The reaction O-H* + HfCp(NMe2)3 → O-Hf(C5H5)(NMe2)2* + HNMe2 (HfCp(NMe2)3 = (cyclopentadienyl)tris(dimethylamido)hafnium) at a full inhibitor layer of acetic acid (bound by AcOH + OH* → C2H3O2* + H2O; 6.7 per nm²), less one molecule per cell, on amorphous HfO2 with 6.7 OH/nm² (supercell area of 1.19 nm²) was studied in rev-vdW-DF2//r2SCAN+rVV10 (remark: not checked against measurements; a surface atom is drawn up, over an unknown barrier; from a constrained structure, not a true saddle; one patch of a glass that a learned potential made; the inhibitors move aside, over an unknown barrier; the top may be a constrained point on the way into the layer), where its ΔETS (vs. separated reactants) equals 1.32 eV and its TS energy on the inhibited surface relative to that on the uninhibited surface, each at its best site equals 2.73 eV.